La2In3SnTe6 (C2/m) was studied in r²SCAN+rVV10, where its principal component of the electric field gradient at the lanthanum site equals 1.33 ×10²¹ V/m², its asymmetry parameter η of the La EFG tensor equals 0.05, its magnitude of CQ(La) equals 6.62 MHz, its highest zero-field quadrupole resonance frequency of the La nuclei equals 1.42 MHz, its principal component of the electric field gradient at the tin site equals -2.03 ×10²¹ V/m² and its asymmetry parameter η of the Sn EFG tensor equals 0.93. Au2Se (P4/nmm) was studied in r²SCAN+rVV10, where its principal component of the electric field gradient at the selenium site equals 6.11 ×10²¹ V/m² and its asymmetry parameter η of the Se EFG tensor equals 0.00.